DFT results

R-3m CdCN2(01-12) on P21 HfZrO4(001) [ferroelectric hafnia (100)], fit 2 / r²SCAN+rVV10 with HSE06 band edges / hole barrier from CdCN2 into HfZrO4 1.85 eV / electron barrier from HfZrO4 into CdCN2 -0.274 eV
monoclinic SrNb2O6(010) covered by cubic SiGe(110) / r²SCAN+rVV10 with HSE06 band edges / hole barrier from SiGe into SrNb2O6 4.18 eV / electron barrier from SrNb2O6 into SiGe 0.682 eV
vertical BN/HfSSe heterostructure of monolayers / r²SCAN+rVV10 with HSE06 band edges (remark: this method failed a lab check: barrier for holes) / hole barrier from HfSSe into BN 0.497 eV
tetragonal PbBrF(001)/cubic GaAs(100) interface, fit 2 / r²SCAN+rVV10 / work per unit area to separate the interface into two free surfaces 0.383 J/m² / minimum interfacial distance 3.11 Å / interface dipole Δ -0.149 eV
HfO2 with a Be3Ti overlayer / DFT-r2SCAN (remark: a learned potential made the glass) / vacuum work function of the electrode cleaved from the insulator 3.88 eV / work of separation with slabs frozen at the interface geometry 3.35 J/m²
hexagonal NbB2(10-11)/cubic PbSe(110) interface / r²SCAN+rVV10 (remark: this method failed a lab check: work of separation) / work per unit area to separate the interface into two free surfaces 1.13 J/m²
tetragonal AgInS2(110) covered by tetragonal AlGaAs2(100) [zincblende (110)] / r²SCAN+rVV10 with HSE06 band edges / hole barrier from AlGaAs2 into AgInS2 0.791 eV / electron barrier from AgInS2 into AlGaAs2 1.09 eV
hexagonal Ta3AlC2(0001)/tetragonal ZrAl3(101) interface / r²SCAN+rVV10 / work per unit area to separate the interface into two free surfaces 3.97 J/m² / minimum interfacial distance 2.50 Å / work function of Ta3AlC2 minus that of ZrAl3 0.927 eV
cubic BaO(100)/orthorhombic BaSiN2(010) interface / r²SCAN+rVV10 / work per unit area to separate the interface into two free surfaces 0.611 J/m² / minimum interfacial distance 2.72 Å / interface dipole Δ 0.567 eV
In0.1875Al0.75Ga0.0625As/AlxGa1−xAs (x = 0.9375) heterostructure, coherently strained to (001)-oriented GaAs / HSE06 + spin-orbit coupling / electron barrier from In0.1875Al0.75Ga0.0625As into Al0.9375Ga0.0625As -0.0561 eV / hole barrier from In0.1875Al0.75Ga0.0625As into Al0.9375Ga0.0625As 0.184 eV / theoretical energy gap of In0.1875Al0.75Ga0.0625As 1.84 eV / theoretical energy gap of Al0.9375Ga0.0625As 1.97 eV
hexagonal WN(10-10)/tetragonal Mo2N(001) interface / r²SCAN+rVV10 / work per unit area to separate the interface into two free surfaces 2.57 J/m² / minimum interfacial distance 2.10 Å / work function of WN minus that of Mo2N 1.27 eV
SnSb2Te4 on MoSe2 / HSE06 with r²SCAN's spin-orbit shift / theoretical energy gap of MoSe2 1.79 eV / theoretical energy gap of SnSb2Te4 0.585 eV